Calculated properties

Crystal, Symmetry, Case, Theory, Remark, Result
monoclinic HfO2, P21/c, "W on Hf's site next to interstitial H, net spin 1 μB at charge -2 and 0 μB at charge -3", DD-r2SCAN, the host also self-traps holes; such values missed their lab check, emission FWHM at 0 K for hole capture in charge state -3 0.49 eV
ZrN, No. 225, "relaxed [111] tensile loading at a fixed hydrostatic pressure of 4 GPa, with the pressurized crystal as the stress and strain reference", r²SCAN, past the first instability in r2SCAN, transverse strain along [1-10] at 22.5% tensile strain -4.1 %; transverse strain along [1-10] at 25% tensile strain -4.3 %; transverse strain along [1-10] at 27.5% tensile strain -4.4 %; transverse strain along [1-10] at 30% tensile strain -4.5 %; transverse strain along [1-10] at 32.5% tensile strain -4.6 %; transverse strain along [1-10] at 35% tensile strain -4.7 %
α-cristobalite SiO2(101) with 4.9 single silanols per nm², -, "band of the Hf-N stretch of N bonded to two C and Hf (mixed with the rock of CH3 bonded to N; symmetric N-C stretch of CH3 bonded to N; the higher in wavenumber of 2 such; one mode per cell) at the reacting site before the step O-Hf(C5H5)(NMe2)2* → O-HfH(C5H5)(NMe2)* + MeN=CH2 (earlier: HfCp(NMe2)3 binds at O-H and loses NMe2 as HNMe2), 1.6 nm² cell", r2SCAN+rVV10, -, mean internuclear distance r of the bonds taking part in the stretch 2.011 Å; bond-projected interatomic force constant in Cartesian coordinates 19.5 eV/Å²; participation of the named motion in the band 42 %
amorphous In-Ga-O with In:Ga = 1:1, -, "O atom (bonded to 2 In and 1 Ga; 3.14 Å from the defect) at an O vacancy with one H 3.7 Å away (charge -1; as H on metal; the missing O was bonded to 1 In and 2 Ga; the metals nearest to the vacant site are In at 1.5 Å, In at 2.0 Å, In at 2.4 Å, In at 3.3 Å and Ga at 3.3 Å)", LAK on r2SCAN geometries, "such values missed their lab check; a learned potential made the glass; it may ionize in a larger cell; metals trap two of the electrons, and in HSE06 such forms are almost never as stable as charge +1", ¹⁷O quadrupolar coupling constant C_Q 4.83 MHz